Computed values

r2SCAN gives an extra W atom in amorphous Zr2Al2O7 (charge +6, mean over cells' lowest sites) (remark: this method missed its lab check; a learned potential made the glass) a distance from W to its nearest atom of 1.81 Å.

r2SCAN predicts that interstitially incorporated W in amorphous Al$_{3}$O$_{3}$N (charge +1, mean over cells' lowest sites) (remark: this method missed its lab check; a learned potential made the glass) has a distance from W to its nearest atom of 2.04 Å.